{"formula": "WMoB₄", "sg": "R3m, No. 160", "case": "N_{B} (site 2 of 4), substituted fraction x = 1/16", "xc": "PBEsol", "density of states within about 0.4 eV of the Fermi level [states/eV per atom]": 0.307}
{"formula": "MnFe₂Ni₉", "sg": "P4/mmm, No. 123", "case": "Au_{Ni} (site 2 of 4), x_Au = 11.1%", "xc": "PBEsol", "density of states within about 0.4 eV of the Fermi level [states/eV per atom]": 0.754, "spin polarisation near the Fermi level [%]": -47.47, "net spin moment of the cell [μB]": 14.23, "largest spin moment on one atom [μB]": 3.529}
{"formula": "Sn₂SiGe₃", "sg": "P3m1, No. 156", "xc": "PBEsol", "density of states within about 0.4 eV of the Fermi level [states/eV per atom]": 0.087}
{"formula": "cubic perovskite CaNiH₃", "xc": "PBEsol", "remark": "doubtful", "density of states within about 0.4 eV of the Fermi level [states/eV per atom]": 0.195}
{"formula": "Pt₃TeSe₅", "sg": "P3m1, No. 156", "xc": "PBE+D3(BJ)", "density of states within about 0.4 eV of the Fermi level [states/eV per atom]": 0.295}
{"formula": "HfZr₂TiN₄", "sg": "Pmm2, No. 25", "case": "V_{N}⁰ (site 2 of 4), supercell size: 32 atoms", "xc": "r2SCAN", "density of states within about 0.4 eV of the Fermi level [states/eV per atom]": 0.374}
{"formula": "(0 1 0)-oriented PdSn surface", "sg": "Pnma, No. 62", "case": "d_slab = 3.9 Å", "xc": "PBEsol", "density of states within about 0.4 eV of the Fermi level [states/eV per atom]": 0.485}
{"formula": "YHfZr₂", "sg": "Pmm2, No. 25", "xc": "TPSS", "density of states within about 0.4 eV of the Fermi level [states/eV per atom]": 1.062}
{"formula": "NbMoS3Se", "sg": "P3m1", "xc": "r2SCAN+D3(BJ)", "remark": "doubtful", "density of states within about 0.4 eV of the Fermi level [states/eV per atom]": 0.357}
{"formula": "PtCuAl₄", "sg": "I422, No. 97", "xc": "LDA", "density of states within about 0.4 eV of the Fermi level [states/eV per atom]": 0.356}
{"formula": "D023 HfAl₃", "xc": "r2SCAN", "density of states within about 0.4 eV of the Fermi level [states/eV per atom]": 0.258}
{"formula": "WTe2", "sg": "Pmn21", "xc": "PBEsol", "density of states within about 0.4 eV of the Fermi level [states/eV per atom]": 0.275}
{"formula": "Cd₂SSe", "sg": "P4/nmm, No. 129", "case": "As_{S}, substituted fraction x = 1/8", "xc": "r2SCAN", "density of states within about 0.4 eV of the Fermi level [states/eV per atom]": 0.251}
{"formula": "Hf4ZrN5", "sg": "Immm", "case": "O substituting for N (site 3 of 3), 20% O", "xc": "PBE", "density of states within about 0.4 eV of the Fermi level [states/eV per atom]": 0.353}
{"formula": "V₂FePd", "sg": "P4/mmm, No. 123", "xc": "PW91", "density of states within about 0.4 eV of the Fermi level [states/eV per atom]": 1.161}
{"formula": "TiNbRu₂", "sg": "P4/mmm, No. 123", "case": "Ru_{Ti}⁰, supercell size: 32 atoms", "xc": "PBE", "density of states within about 0.4 eV of the Fermi level [states/eV per atom]": 0.871}